Computed values

| Compound | Space group | Theory | Calculated band gap [eV] |
|---|---|---|---|
| Ni3GeS4 | C2 | r²SCAN | 0.13 |
| C₁₈H₂₈F₆O₆Zn | P1̄ | HSE | 4.37 |
| FeNp2N3 | Immm | r²SCAN | 0.00 |
| V₃Te₄Se₂ | P3m1 | r2SCAN+rVV10 | 0.00 |
| ZnMnGa4Se8 | P-4 | HSE | 2.62 |
| TlUWO₆ | Imma | r2SCAN+U | 1.62 |
| CsLiZnPo2 | I-4m2 | r2SCAN+rVV10 | 1.24 |
| C28H12F4I2N2 | P-1 | HSE | 2.53 |